DFT results

TaMoN (P4/nmm), Se at the N position, 25% Se-doped
functional: vdW-DF
D(E) averaged from about 0.4 eV below to about 0.4 eV above E_F: 0.332 states/eV per atom

Ta2WVS8 (Pmm2), Te at the S position (next to 1 Ta and 2 V), 1/16 substitution
functional: rVV10
D(E) averaged from about 0.4 eV below to about 0.4 eV above E_F: 0.443 states/eV per atom
spin polarization near the Fermi level: -8.39 %
total spin moment m_s of the cell: 3.437 μ_B
maximum atom-resolved spin moment: 1.047 μ_B

Pd14CuBi (Amm2), neutral Bi on the Pd site (site 7 of 7), 32 atoms per supercell
functional: DFT (r2SCAN)
D(E) averaged from about 0.4 eV below to about 0.4 eV above E_F: 1.120 states/eV per atom

Nb2AgAuIn2 (Amm2)
functional: DFT-LDA
D(E) averaged from about 0.4 eV below to about 0.4 eV above E_F: 0.919 states/eV per atom

Ba2TiRuO6 (Cmmm), La at the Ba position, 1/6 substitution
functional: DFT (r2SCAN)
D(E) averaged from about 0.4 eV below to about 0.4 eV above E_F: 0.193 states/eV per atom
spin polarization near the Fermi level: -83.21 %
total spin moment m_s of the cell: 5 μ_B
maximum atom-resolved spin moment: 1.087 μ_B

Y8BTe4S3 (R-3m), neutral Te vacancy (site 1 of 2), 32 atoms per supercell
functional: hybrid DFT (HSE06)
D(E) averaged from about 0.4 eV below to about 0.4 eV above E_F: 0.327 states/eV per atom

TiAl3-type Pd3In (I4/mmm), Zr at the In position, 1/8 substitution
functional: MVS
D(E) averaged from about 0.4 eV below to about 0.4 eV above E_F: 0.398 states/eV per atom

Y2ScInN (P4/mmm)
functional: hybrid DFT (HSE06)
D(E) averaged from about 0.4 eV below to about 0.4 eV above E_F: 0.412 states/eV per atom

Ti5Hf2C2N5 (C2/m), neutral Hf on the Ti site (site 1 of 3), 42 atoms per supercell
functional: r2SCAN+SOC
D(E) averaged from about 0.4 eV below to about 0.4 eV above E_F: 0.319 states/eV per atom

La3IrPd2Sn3 (P-62m), neutral La interstitial, 27 atoms per supercell
functional: hybrid DFT (HSE06)
D(E) averaged from about 0.4 eV below to about 0.4 eV above E_F: 0.347 states/eV per atom

La2Pt4Al3Si (P-4m2)
functional: r2SCAN+SOC
D(E) averaged from about 0.4 eV below to about 0.4 eV above E_F: 0.552 states/eV per atom

LaY3As4 (Cmmm), neutral As vacancy (next to 2 La and 4 Y), 48 atoms per supercell
functional: DFT (PBEsol)
D(E) averaged from about 0.4 eV below to about 0.4 eV above E_F: 0.207 states/eV per atom

TiNi3Si4 (Pmc21), neutral Si vacancy (site 4 of 4), 32-atom cell
functional: DFT (PBEsol)
D(E) averaged from about 0.4 eV below to about 0.4 eV above E_F: 0.458 states/eV per atom

MnPdPt4 (C2/m)
functional: DFT (r2SCAN)
remark: not the ground state
D(E) averaged from about 0.4 eV below to about 0.4 eV above E_F: 1.031 states/eV per atom
spin polarization near the Fermi level: 12.26 %
polycrystalline shear modulus in the Voigt-Reuss-Hill approximation: 68.77 GPa
polycrystalline Young's modulus (Hill): 186.9 GPa
maximum atom-resolved spin moment: 4.189 μ_B
enthalpy of mixing ΔH_mix from the C2/m end members MnPt5 and MnPd5: 2.897 meV atom⁻¹

TaWGeSi3 (P4mm), Zr at the W position, 1/4 substitution
functional: hybrid DFT (HSE06)
D(E) averaged from about 0.4 eV below to about 0.4 eV above E_F: 0.218 states/eV per atom

MoCoGe (Pnma)
functional: DFT (PBEsol)
D(E) averaged from about 0.4 eV below to about 0.4 eV above E_F: 0.923 states/eV per atom